Computed values

| formula | symmetry | case | functional | remark | result |
|---|---|---|---|---|---|
| orthorhombic Ga3AsSb2 | #25 | - | HISS+SOC | - | calculated largest spacing between adjacent energy levels near the Fermi level 0.702 eV; calculated E_gap (HOMO-LUMO) 0.702 eV |
| monoclinic Cu2CdSiSSe3 | #8 | - | HSE06 | - | minimum interatomic distance 2.148 Å |
| RuB | Immm | (010) surface, 4.9 Å film | vdW-DF3-opt2 | - | average DOS within approximately ±0.2 eV of the Fermi level 0.758 states/eV per atom |
| Ag2HgSiSe3Te | Cm | (010) surface, 12.5 Å film | HSE06 | - | calculated lowest direct bandgap 1.603 eV |
| monoclinic NbWMo2Se8 | #8 | neutral H in an interstitial position (H_i), 24-atom cell | HSE12s | - | average DOS within approximately ±0.4 eV of the Fermi level 0.254 states/eV per atom |
| CaAuSb | - | (10-10) film, about 8 Å thick | PBEsol | - | valence band maximum below the vacuum level 4.33 eV |
| Ru2Co5 | - | (0001) thin film, about 14 Å thick ({111} on the underlying cubic axes), with Ir for the outermost Ru | LDA | - | total magnetic moment per atom 1.24 μ_B/atom |
| orthorhombic SrAlGaS4 | #23 | - | PET-OMat-S (machine-learned potential) | - | v_t (polycrystal) 2.608 km s⁻¹; θ_D from the mean sound velocity 298.4 K |
| BaBiLiSSe2 | Cmcm | - | PET-OMAD-S+D3(BJ) (machine-learned potential) | - | formation energy per atom -1.29 eV atom⁻¹ |
| Mg2La3Pt2AuIn | Amm2 | (010) surface, 6.6 Å film | AM05 | - | vacuum work function 2.10 eV |
| trigonal Hf3ZrS7Se | #156 | P-on-S substitution (P_S) (site 1 of 7), 1 in 28 | r²SCAN | doubtful: the moment doesn't fit the electron count, so bands are partly filled on this k-mesh | calculated largest spacing between adjacent energy levels near the Fermi level 0.756 eV; calculated E_gap (HOMO-LUMO) 0.000 eV |
| AlInGa6Te6S2 | Cm | - | optPBE-vdW | doubtful: it includes the strain energy of another functional's geometry | E_mix (ref. InGa3Te3S and AlGa3Te3S, both P3m1) -9.130 meV atom⁻¹ |